formula  space group  method  result
Zn2InTeO6  C2/c  r2SCAN  quadrupole coupling size (In) 147 MHz; highest NQR line (In) 24.5 MHz; field gradient Vzz (Te) 2.74 ×10²¹ V/m²; field gradient's asymmetry (Te) 0.58
Cs2MnSe2  Ibam, no. 72  r2SCAN+rVV10  quadrupole coupling size (Mn) 13.8 MHz; highest NQR line (Mn) 4.08 MHz; field gradient Vzz (Se) -5.58 ×10²¹ V/m²; field gradient's asymmetry (Se) 0.15
LaZn4Si3  P4/mmm, no. 123  r2SCAN  quadrupole coupling size (Zn) 7.70 MHz; highest NQR line (Zn) 2.31 MHz
Ni2HfSi  P63/mmc, no. 194  r2SCAN  quadrupole coupling size (Hf) 1029 MHz; highest NQR line (Hf) 221 MHz; field gradient Vzz (Si) 4.36 ×10²¹ V/m²; field gradient's asymmetry (Si) 0.00
NiCu5Zn2  Pbam, no. 55  r2SCAN  quadrupole coupling size (Zn) 2.43 MHz; highest NQR line (Zn) 0.700 MHz
Tl3CrSb2Se6  C2/m  r2SCAN+rVV10  quadrupole coupling size (Sb) 17.4 MHz; highest NQR line (Sb) 5.18 MHz
BaZnGa3  I4mm, no. 107  r2SCAN  quadrupole coupling size (Zn) 1.64 MHz; highest NQR line (Zn) 0.491 MHz
Rb2Ni3S4  Fmmm  r2SCAN  quadrupole coupling size (S) 3.56 MHz; highest NQR line (S) 1.79 MHz
Bi2ScO4Cl  P4/mmm, no. 123  r2SCAN  quadrupole coupling size (Sc) 0.385 MHz; highest NQR line (Sc) 0.082 MHz; field gradient Vzz (O) -4.56 ×10²¹ V/m²; field gradient's asymmetry (O) 0.99; quadrupole coupling size (O) 2.82 MHz; highest NQR line (O) 0.748 MHz
ScMn6Ge6  P6/mmm, no. 191  r2SCAN  quadrupole coupling size (Mn) 38.8 MHz; highest NQR line (Mn) 10.9 MHz
CsNaCeCl6  P-31c, no. 163  r2SCAN+rVV10  quadrupole coupling size (Cl) 7.44 MHz; highest NQR line (Cl) 3.76 MHz
La3RhPd2In3  P-62m, no. 189  r2SCAN  quadrupole coupling size (In) 62.0 MHz; highest NQR line (In) 9.71 MHz